Computed values

compound  symmetry  theory  result
HfZrAg2Ge4  P4mm, No. 99  r2SCAN  5d orbital population per Hf atom (occupied states) 3.2; centre of gravity of the occupied Hf 5d states with respect to the Fermi energy -2.44 eV; 4d orbital population per Zr atom (occupied states) 3.2; centre of gravity of the occupied Zr 4d states with respect to the Fermi energy -2.14 eV; 4d orbital population per Ag atom (occupied states) 9.8; centre of gravity of the occupied Ag 4d states with respect to the Fermi energy -5.11 eV
LaIrPtSn2  P4/nmm, No. 129  r2SCAN  5d orbital population per La atom (occupied states) 2.0; centre of gravity of the occupied La 5d states with respect to the Fermi energy -2.41 eV; 4f orbital population per La atom (occupied states) 0.2; centre of gravity of the occupied La 4f states with respect to the Fermi energy -1.75 eV; 5d orbital population per Ir atom (occupied states) 8.2; centre of gravity of the occupied Ir 5d states with respect to the Fermi energy -2.48 eV
LaTiPO  P4/nmm, No. 129  r2SCAN  5d orbital population per La atom (occupied states) 1.4; centre of gravity of the occupied La 5d states with respect to the Fermi energy -4.44 eV; 4f orbital population per La atom (occupied states) 0.2; centre of gravity of the occupied La 4f states with respect to the Fermi energy -3.84 eV; 3d orbital population per Ti atom (occupied states) 2.9; centre of gravity of the occupied Ti 3d states with respect to the Fermi energy -1.86 eV
ZrNiZnAl  F-43m, No. 216  r2SCAN  3p orbital population per Al atom (occupied states) 2.8; centre of gravity of the occupied Al 3p states with respect to the Fermi energy -3.68 eV